Within r²SCAN+rVV10, tetrakis(dimethylamido)hafnium adsorbed on a full inhibitor layer of trimethylamine (bound by NMe3 → C3H8N* + ½ H2; 3.4 per nm²), less one molecule per cell, on bare W(110) surface (cell footprint 1.48 nm²) is found to have a d(H_ads–W_surf), shortest of 2.60 Å, a z-position of the precursor Hf relative to the top heavy atom of the undisturbed layer of 3.0 Å and a Bader net charge of the adsorbate of -0.04 e.